Calculated properties

Task: estimate the r²SCAN with half a core hole result for an O atom (neighbours Ga at 1.85 Å (which has 4 O), Zn at 1.90 Å (4 O), In at 2.26 Å (6 O), In at 2.32 Å (6 O)) in amorphous InGaZnO₄ (a-InGaZnO₄) (defect-free, melt-quenched sample 8, broadened by 1 eV, energy scale aligned to the experimental peak of ZnO) (remark: such values missed their lab check; a learned potential made the glass).
Answer: onset of the O K-edge absorption (where the cross-section reaches 0.25 Mb) 532.52 eV, centroid of the O K-edge absorption (over 528 to 548 eV) 539.01 eV, peak energy of the O K-edge absorption (1st of 2 peaks) 534.3 eV and peak energy of the O K-edge absorption (2nd of 2 peaks) 537.9 eV

Q: What does ωB97M-V//PBE0-D3(BJ) give for the gas-phase reaction Si(OMe)4 → Si(OMe)3 + OMe (remark: not checked against measurements)?
A: The bond dissociation enthalpy at 298 K is 520.0 kJ/mol, the Gibbs energy of reaction at 298 K and 1 bar is 465 kJ/mol, the Gibbs energy of reaction at 500 K and 1 bar is 426 kJ/mol and the Gibbs energy of reaction at 700 K and 1 bar is 388 kJ/mol.

Q: What does rev-vdW-DF2 give for the band of the rock of CH3 bonded to Si (the higher in wavenumber of 2 such; 3 modes per cell) at the reacting site after the step O-H* + SiMe2(NMe2)2 → O-SiMe2(NMe2)* + HNMe2 on hydroxylated monoclinic HfO₂(-111) with terminal and bridging OH densities of 2.3 and 2.3 nm⁻² respectively (computational cell 1.3 nm² in area) (remark: such values missed their lab check in r2SCAN+rVV10; the product may have lower forms)?
A: The harmonic wavenumber (intensity-weighted mean) is 798 cm-1.

Q: What does optB88-vdW//rev-vdW-DF2 give for Rh(acac)3 adsorbed on Al/Rh-terminated RhAl(110) (acac: acetylacetonate) (remark: the same calculation in rev-vdW-DF2 missed its lab check)?
A: The adsorption energy (negative if bound) is -1.27 eV and the formation energy (against Rh(s), CH4(g), H2O(g) and H2(g)) is 14.86 eV.

Task: estimate the rev-vdW-DF2 result for the reaction Mo(CO)6* → Mo(CO)5* + CO* on Si-terminated tetragonal MoSi2(112) precovered with 2.4 Cl per nm² (slab area 1.65 × 10⁻¹⁴ cm² per cell) (remark: this method puts whole depositions too far uphill).
Answer: reaction energy (each species adsorbed separately) -0.69 eV

Q: What does r²SCAN ΔSCF on r²SCAN+rVV10 geometries give for a C atom (bonded to 3 H and N; one of 6 alike) of intact adsorbed HfCp(NMe2)3 on dried amorphous SiO2, with strained, exposed Si and 1.4 free OH per nm² (coverage 0.69 per nm²) (remark: its lab check passed, but had no case like this; one small patch, and a learned potential made the glass; the surface is metastable, as it has a lower form; partly dissociated, with a bond stretched by over 18%)?
A: The core-level C 1s binding energy (from the vacuum level of the adsorbate-free surface, calibrated to one measured line) is 291.59 eV.

Task: estimate the DFT-r2SCAN result for C on O's site next to N on O's site in HfZrO4 (Pc) (polar orthorhombic phase, Hf and Zr in alternate (001) planes, charge -1, on the O site with 2 Hf at 2.12 to 2.24 Å and 2 Zr at 2.15 to 2.26 Å and the O site with 2 Zr at 2.04 to 2.16 Å and 1 Hf at 2.13 Å, atom: Hf with 5 O at 2.03 to 2.36 Å, 1 N at 2.07 Å and 1 C at 2.31 Å, 2.1 Å from the defect).
Answer: Bader charge of Hf (ground state) 2.45 e and change in the Bader charge of Hf (from the perfect crystal) -0.21 e

Task: estimate the scalar-relativistic r²SCAN result for an isolated pair of neutral Mo and I atoms (lowest electronic state found, head-on collision, by centre-of-mass energy) (remark: not checked against measurements).
Answer: distance of closest approach (at 1 eV) 2.048 Å, distance of closest approach (at 3 eV) 1.960 Å, distance of closest approach (at 10 eV) 1.782 Å, distance of closest approach (at 30 eV) 1.549 Å, distance of closest approach (at 100 eV) 1.248 Å and distance of closest approach (at 300 eV) 0.971 Å

Q: What does r²SCAN+rVV10 give for Mo(110), with half a layer of O in threefold hollows (2×1)?
A: The work function is 5.2 eV.

Task: estimate the PBE0-D3(BJ) result for gaseous Mn(tfac)2 (tfac: trifluoroacetylacetonato).
Answer: dipole moment 4.17 D, HOMO energy -6.88 eV, calculated HOMO-LUMO gap 4.40 eV, zero-point energy 471.5 kJ/mol, standard entropy at 298 K 673 J/(mol K) and harmonic wavenumber of the strongest infrared band 1673 cm-1

Q: What does DFT-PBEsol give for monoclinic (P21/c) ZrO2 with Ca on 3.12% of the cation sites and compensating vacancies on 1.56% of the O sites (stress-free, one quasi-random Zr31CaO63 cell)?
A: The mean static permittivity (at fixed strain) is 20.4, the lowest principal static permittivity (at fixed strain) is 16.9, the middle principal static permittivity (at fixed strain) is 21.4 and the highest principal static permittivity (at fixed strain) is 22.9.

Task: estimate the DFT (LDA) result for the SnS-type GeSe monolayer (+1% in-plane biaxial strain, no polar off-centering, same unit cell as the polar structure) (remark: not checked against measurements).
Answer: energy relative to the polar form 41.07 meV per 4-atom cell